Simulation summary

r2SCAN with HSE06 band edges run on Zn4SeS3 (P-43m), interstitial Cu, an ordered alloy, in the growth that favours it most, with chemical potentials relative to the elements of 0 eV for Cu (remark: a lower state may be missing; the defect may not keep this charge in a larger cell; not checked against measurements) finished: formation energy in the +2 charge state with the Fermi level at the valence band maximum = 0.65 eV
r2SCAN with HSE06 band edges run on orthorhombic ZrPbO3 (Pbam), Cr substitutional on Pb, 4g site, ⟨d(O)⟩ = 2.50 Å over 4 neighbours, most favourable growth regime, μ_Cr − μ_Cr(elemental) = -2.4 eV, μ_Pb − μ_Pb(elemental) = 0 eV (remark: a lower state may be missing; not checked against measurements) finished: formation energy in the -4 charge state with the Fermi level at the valence band maximum = 17.22 eV